First-principles data

Calculations on the Mg-Zr-Mo compound MgZr2Mo (P4/mmm) with HSE06 yield an average DOS within approximately ±0.2 eV of the Fermi level of 0.688 states/eV per atom and an avg. Fermi velocity vF of 4.356 10⁵ m/s.

With PBEsol, we obtain for In4NSb3 (I222) an average DOS within approximately ±0.2 eV of the Fermi level of 0.470 states/eV per atom.

Calculations on Hf2CSe MAX phase ((0001) in-plane biaxial strain of +0.8%) with WC yield an average DOS within approximately ±0.2 eV of the Fermi level of 0.178 states/eV per atom.

With r2SCAN, we obtain for the Cr-Co compound CrCo3 (Pmmm) an average DOS within approximately ±0.2 eV of the Fermi level of 0.819 states/eV per atom, an avg. Fermi velocity vF of 2.992 10⁵ m/s, a near-EF spin polarization of -8.35 % and a largest on-site spin moment of 1.770 μ_B.

With HSE06, we obtain for Pd8TeS (P-4) an average DOS within approximately ±0.2 eV of the Fermi level of 0.339 states/eV per atom.

With LDA, we obtain for the Nb-Mo-Cu-Al compound NbMoCu3Al3 (Pmm2) an average DOS within approximately ±0.2 eV of the Fermi level of 0.573 states/eV per atom.

With HSE06, we obtain for CaPdPO6 (P312) (-2.4% biaxial strain in the (0001) plane) (remark: doubtful: the average over energy may be far from the value at the Fermi level itself, and can even change the other way) an average DOS within approximately ±0.2 eV of the Fermi level of 0.444 states/eV per atom.

Calculations on scandium hafnium vanadium carbide (ScHf2VC4) (P2/m) with mBEEF yield an average DOS within approximately ±0.2 eV of the Fermi level of 0.172 states/eV per atom.

With HSE06, we obtain for the U-Pt-In compound U2Pt2In (P4/mbm) (remark: not the ground state) an average DOS within approximately ±0.2 eV of the Fermi level of 0.580 states/eV per atom, a near-EF spin polarization of -6.54 % and a largest on-site spin moment of 1.968 μ_B.

With r2SCAN, we obtain for RuCs2Cl5Br (I4mm) (-1.5% axial strain in the [100] direction) an average DOS within approximately ±0.2 eV of the Fermi level of 0.551 states/eV per atom, a near-EF spin polarization of -100 %, a largest on-site spin moment of 1.506 μ_B, a total energy per atom referenced to zero strain of 0.602 meV atom⁻¹ and a longitudinal stress in uniaxial tension (+) or compression (−) of -0.322 GPa.

Calculations on Cu2V2Se3S3 (Pm) (+1.5% uniaxial strain along [001]) with TM yield an average DOS within approximately ±0.2 eV of the Fermi level of 0.578 states/eV per atom.

With r2SCAN, we obtain for the V-Co compound VCo (Pm-3m) (+3% axial strain in the [111] direction) an average DOS within approximately ±0.2 eV of the Fermi level of 0.517 states/eV per atom, an avg. Fermi velocity vF of 3.048 10⁵ m/s, a near-EF spin polarization of 69.28 %, a largest on-site spin moment of 1.566 μ_B, a local orbital moment on the most magnetic species of 0.042 μ_B and a total energy per atom referenced to zero strain of 9.454 meV atom⁻¹.

Calculations on Ti2PtPdGa2 (P-6m2) with rSCAN yield an average DOS within approximately ±0.2 eV of the Fermi level of 0.597 states/eV per atom.

With LDA, we obtain for NiAs-type AlP (-2.25% (11-20) biaxial strain, out-of-plane dimension fixed) an average DOS within approximately ±0.2 eV of the Fermi level of 0.144 states/eV per atom.

With HSE06, we obtain for titanium carbide (TiC) (P-6m2) an average DOS within approximately ±0.2 eV of the Fermi level of 0.112 states/eV per atom.

Calculations on rhodium palladium oxide (RhPdO2) (R-3m) (-2.4% axial strain in the [0001] direction) with HSE06 yield an average DOS within approximately ±0.2 eV of the Fermi level of 0.090 states/eV per atom.

Calculations on ordered WSi1.5Ge0.5 (Amm2) (+2.4% axial strain in the [100] direction) with PBEsol yield an average DOS within approximately ±0.2 eV of the Fermi level of 0.112 states/eV per atom, a total energy per atom referenced to zero strain of 10.46 meV atom⁻¹ and a longitudinal stress in uniaxial tension (+) or compression (−) of 9.923 GPa.

With rSCAN, we obtain for NaCl-type YSe (3 GPa) an average DOS within approximately ±0.2 eV of the Fermi level of 0.469 states/eV per atom and an avg. Fermi velocity vF of 8.903 10⁵ m/s.

With optB88-vdW, we obtain for the Ti-Cr compound TiCr2 (Fd-3m) an average DOS within approximately ±0.2 eV of the Fermi level of 0.579 states/eV per atom.

Calculations on NbCo4Pt (F-43m) with HSE06 yield an average DOS within approximately ±0.2 eV of the Fermi level of 0.297 states/eV per atom, a near-EF spin polarization of -33.13 % and a largest on-site spin moment of 2.058 μ_B.

Calculations on Fe2CoNi (P4/mmm) (-4.5% biaxial strain in the (110) plane, other dimensions held) with LDA yield an average DOS within approximately ±0.2 eV of the Fermi level of 1.044 states/eV per atom, an avg. Fermi velocity vF of 2.621 10⁵ m/s, a near-EF spin polarization of -73.27 % and a largest on-site spin moment of 2.670 μ_B.

Calculations on the Ru-Al compound Ru7Al (Fm-3m) (shear strain of +2.25% between the [110] and [001] directions) with r2SCAN (remark: doubtful) yield an average DOS within approximately ±0.2 eV of the Fermi level of 1.115 states/eV per atom and a total energy per atom referenced to zero strain of 3.859 meV atom⁻¹.

Calculations on AlB2-type MoB2 ((11-20) in-plane biaxial strain of -3%) with optB88-vdW yield an average DOS within approximately ±0.2 eV of the Fermi level of 0.480 states/eV per atom, an avg. Fermi velocity vF of 6.598 10⁵ m/s, a total energy per atom referenced to zero strain of 32.50 meV atom⁻¹ and a direction-averaged in-plane stress σip (positive for tension) of -20.19 GPa.

With HSEsol, we obtain for the Cu-Ag-Al compound Cu4AgAl5 (P4/mmm) (-2.4% axial strain in the [110] direction) (remark: doubtful: it relaxed to a cell whose proportions differ from the given one's by over 8%) an average DOS within approximately ±0.2 eV of the Fermi level of 0.244 states/eV per atom, a total energy per atom referenced to zero strain of 2.929 meV atom⁻¹ and a longitudinal stress in uniaxial tension (+) or compression (−) of -2.911 GPa.